First-principles data

At the DD-PBE0 on r²SCAN+rVV10 geometries level, anatase TiO2 ((112) film at 0% biaxial strain, space group I41/amd) (remark: not checked against measurements) shows a calculated bandgap of 3.50 eV. At the HSE06 on r²SCAN+rVV10 geometries level, polar orthorhombic (Pca21) Hf0.5Zr0.5O2 with Ge on 6.25% of the cation sites ((111) film at -2% biaxial strain, one quasi-random Hf15Zr15Ge2O64 cell) (remark: not checked against measurements) shows a calculated bandgap (counting any defect levels) of 5.57 eV. According to HSE06 on r²SCAN+rVV10 geometries, B1-phase Al0.75Sc0.25N with In occupying 2.08% of cation sites (stress-free, Al35Sc12InN48 SQS supercell, one configuration) (remark: this method missed its lab check) has a calculated bandgap (counting any defect levels) of 3.07 eV. According to HSE06 on r²SCAN+rVV10 geometries, wurtzite AlN co-doped with Ca (8.33% of cation sites) and Zr (8.33% of cation sites) ((0001) layer biaxially strained by +2%, one Al40Ca4Zr4N48 quasirandom cell, no configurational averaging) (remark: this method missed its lab check) has a calculated bandgap (counting any defect levels) of 3.44 eV. At the HSE06 level, o-HfO2:Zr (Pca2₁, 75% of cations) with the dopants filling successive neighbouring cation planes stacked along [010] (Zr24Hf8O64 cell at its equilibrium lattice parameters) shows a calculated bandgap (counting any defect levels) of 5.66 eV. According to r²SCAN, ZnO:Na,Sc (4.17 and 4.17 cat%, respectively), layered hexagonal structure with the layers fixed flat (stress-free, Zn44Na2Sc2O48 SQS supercell, one configuration) (remark: the same calculation in HSE06 missed its lab check) has a calculated bandgap (counting any defect levels) of 1.51 eV. At the HSE06 on r²SCAN+rVV10 geometries level, oxygen-deficient m-HfO2, S.G. P21/c, 4.69% of the oxygen sublattice vacant without charge compensation (Hf32O61 cell at its equilibrium lattice parameters) (remark: not checked against measurements) shows a calculated bandgap (counting any defect levels) of 1.78 eV. At the HSE06 on r²SCAN+rVV10 geometries level, (In, Ta)-codoped t-HfO2 (P42/nmc) with dopants on 3.12% and 3.12% of cation sites, respectively (stress-free, Hf30InTaO64 SQS supercell, one configuration) (remark: not checked against measurements) shows a calculated bandgap (counting any defect levels) of 5.66 eV. At the PBEsol level, t-HfO2:Ba (P42/nmc) with 9.38% Ba on the cation sublattice and 4.69% charge-compensating V_O on the O sublattice (stress-free, Hf29Ba3O61 SQS supercell, one configuration) (remark: not checked against measurements; the tetragonal cell is distorted, and is tetragonal only on average) shows a calculated bandgap (counting any defect levels) of 4.12 eV. At the HSE06 on r²SCAN+rVV10 geometries level, the 180° DW on (100) in o-ZrO2 (Pca21) (tetragonal distortion pattern preserved, polar layers offset by half a unit cell, strain perpendicular to the polar axis of +1.5% along a and 0% along b) (remark: not checked against measurements) shows a calculated bandgap (of a single domain, on the supercell's k-mesh) of 5.49 eV, a calculated bandgap (with the walls, on the supercell's k-mesh) of 5.55 eV, an E_VBM − E_VBM(single domain) of -0.01 eV and a ΔE_c relative to a single domain of 0.05 eV. According to HSE06 on r²SCAN+rVV10 geometries, Hf0.5Zr0.5O2 (polar orthorhombic Pca2₁) doped with Be on 6.25% of the cation sublattice and charge-balanced by vacancies on 3.12% of O sites (σ = 0, Hf15Zr15Be2O62 SQS (one configuration), homogeneous P reversal through Pbcm, O anions traversing the metal planes) has a calculated bandgap (at the transition state) of 4.93 eV. According to HSE06 on r²SCAN+rVV10 geometries, non-polar orthorhombic (Pbcn) Hf0.5Zr0.5O2 (clamped to the polar phase's (001) plane at 0% biaxial strain, in its own lowest orientation, one quasi-random Hf16Zr16O64 cell) (remark: not checked against measurements) has a calculated bandgap of 6.18 eV.